DFT results

We ran rev-vdW-DF2 on a 5-layer stack of WSe2 in AbA CaC AbA BaB AbA stacking (sites lettered from the bottom, anions in capitals) (remark: not checked against measurements) and found that its valence band maximum relative to the vacuum above is -5.102 eV and its conduction band minimum relative to the vacuum above is -4.058 eV. When 4-layer MoS2 with AbA BcB CaC AcA stacking (registry given bottom first, anions in caps) is calculated with optB86b-vdW (remark: not checked against measurements), the valence band maximum relative to the vacuum above is -5.555 eV and the conduction band minimum relative to the vacuum above is -4.544 eV. We ran HSE06 on r2SCAN+rVV10 geometries on a 5-layer stack of WS2 in AbA BcB CbC BcB CbC stacking (sites lettered from the bottom, anions in capitals) (remark: not checked against measurements) and found that its valence band maximum relative to the vacuum above (at Γ) is -5.538 eV, its share of the valence band maximum on layer 1 from the bottom is 5 %, its share of the valence band maximum on layer 2 from the bottom is 26 %, its share of the valence band maximum on layer 3 from the bottom is 38 %, its share of the valence band maximum on layer 4 from the bottom is 26 % and its share of the valence band maximum on layer 5 from the bottom is 6 %.